Calculated properties

amorphous In-Zn-O with In:Zn = 1:5, Zn atom (neighbours O at 1.96, 1.97 and 1.97 Å; H at 1.63 Å; nearest metal Zn at 2.86 Å; 1.63 Å from the defect) at interstitial H (charge -1; as H on metal; nearest metals Zn at 1.6 Å, In at 1.9 Å, Zn at 2.2 Å, Zn at 3.1 Å and In at 3.2 Å) by r2SCAN (remark: not checked against measurements; a learned potential made the glass; usually not the lowest form at this charge; includes a lasting rearrangement of the glass; without the cell's charged background, about 0.2 eV higher per unit of positive charge; with the core hole its sign may differ) -> initial-state Zn 1s core-level binding energy shift relative to the Zn average in the defect-free film 0.76 eV, Zn 1s BE shift (initial state only, same atom, defective minus pristine) 0.55 eV
amorphous In-Zn-O with In:Zn = 2:1, Zn atom (bonded to 4 O; 3.10 Å from the defect) at an O vacancy holding one H (charge +1; as H on metal; the missing O was bonded to 3 In; nearest metals In at 2.1 Å, In at 2.2 Å, In at 2.5 Å, Zn at 3.1 Å and Zn at 3.1 Å) by r2SCAN (remark: not checked against measurements; a learned potential made the glass; without the cell's charged background, about 0.2 eV higher per unit of positive charge; with the core hole its sign may differ) -> initial-state Zn 1s core-level binding energy shift relative to the Zn average in the defect-free film -0.18 eV, Zn 1s BE shift (initial state only, same atom, defective minus pristine) 0.12 eV
amorphous Ga-Zn-O with Ga:Zn = 1:5, Zn atom (with a share of the trapped electrons; neighbours O at 1.97, 2.12 and 2.18 Å; nearest metal Zn at 2.46 Å; 1.78 Å from the defect) at an O vacancy holding one H (charge -1; as H on metal; the missing O was bonded to 4 Zn; nearest metals Zn at 1.6 Å, Zn at 1.8 Å, Zn at 2.1 Å, Zn at 2.3 Å and Zn at 3.1 Å) by r2SCAN (remark: not checked against measurements; a learned potential made the glass; it may ionize in a larger cell; metals trap two of the electrons, and in HSE06 such forms are almost never as stable as charge +1; without the cell's charged background, about 0.2 eV higher per unit of positive charge; with the core hole its sign may differ) -> initial-state Zn 1s core-level binding energy shift relative to the Zn average in the defect-free film 0.87 eV, Zn 1s BE shift (initial state only, same atom, defective minus pristine) 0.46 eV
amorphous Ga-Zn oxide (Ga:Zn = 1:2), Zn atom (bonded to 4 O; to 5 O without the defect; 3.68 Å from the defect) at interstitial H (charge +1; as a hydroxyl; nearest metals Zn at 2.3 Å, Zn at 2.5 Å, Ga at 2.6 Å, Zn at 2.8 Å and Zn at 2.9 Å) by r2SCAN (remark: not checked against measurements; a learned potential made the glass; without the cell's charged background, about 0.2 eV higher per unit of positive charge; with the core hole its sign may differ) -> initial-state Zn 1s core-level binding energy shift relative to the Zn average in the defect-free film -0.38 eV, Zn 1s BE shift (initial state only, same atom, defective minus pristine) 0.10 eV
amorphous Ga-Zn oxide (Ga:Zn = 2:1), Zn atom (bonded to 4 O; 3.26 Å from the defect) at an O vacancy (charge +2; the missing O was bonded to 3 Ga; nearest metals Ga at 2.7 Å, Ga at 2.7 Å, Ga at 3.3 Å, Zn at 3.3 Å and Ga at 3.3 Å) by r2SCAN (remark: not checked against measurements; a learned potential made the glass; without the cell's charged background, about 0.2 eV higher per unit of positive charge; with the core hole its sign may differ) -> initial-state Zn 1s core-level binding energy shift relative to the Zn average in the defect-free film 0.38 eV, Zn 1s BE shift (initial state only, same atom, defective minus pristine) -0.21 eV
amorphous In-Ga-Zn-O (In:Ga:Zn = 5:1:6), Zn atom (bonded to 3 O and 1 H; to 4 O without the defect; 1.76 Å from the defect) at an O vacancy holding two H (charge 0; as two H on metals; the missing O was bonded to 1 In and 2 Zn; nearest metals Zn at 1.9 Å, In at 2.1 Å, Zn at 2.1 Å, Zn at 2.8 Å and Zn at 3.0 Å) by r2SCAN (remark: not checked against measurements; a learned potential made the glass; includes a lasting rearrangement of the glass; with the core hole its sign may differ) -> initial-state Zn 1s core-level binding energy shift relative to the Zn average in the defect-free film 0.79 eV, Zn 1s BE shift (initial state only, same atom, defective minus pristine) 0.70 eV
amorphous In-Zn oxide (In:Zn = 1:3), Zn atom (bonded to 4 O; 3.53 Å from the defect) at interstitial H (charge +1; as a hydroxyl; nearest metals Zn at 2.3 Å, Zn at 2.4 Å, In at 2.7 Å, Zn at 2.9 Å and Zn at 3.2 Å) by r2SCAN (remark: not checked against measurements; a learned potential made the glass; includes a lasting rearrangement of the glass; without the cell's charged background, about 0.2 eV higher per unit of positive charge; with the core hole its sign may differ) -> initial-state Zn 1s core-level binding energy shift relative to the Zn average in the defect-free film -0.26 eV, Zn 1s BE shift (initial state only, same atom, defective minus pristine) 0.06 eV